Task: estimate the HSE06 on r2SCAN geometries result for a Zn atom (bonded to 3 O; 2.67 Å from the defect) at interstitial H (charge -1; as a hydroxyl; nearest metals Ga at 2.6 Å, Zn at 2.6 Å, Ga at 2.7 Å, Zn at 2.7 Å and In at 3.0 Å) in InGaZnO4 (amorphous, quench rate = 270 K/ps) (remark: such values missed their lab check; a learned potential made the glass; it may ionize in a larger cell; metals trap two of the electrons, and in HSE06 such forms are almost never as stable as charge +1; includes a lasting rearrangement of the glass).
Answer: ⁶⁷Zn NMR quadrupolar coupling parameter C_Q 35.7 MHz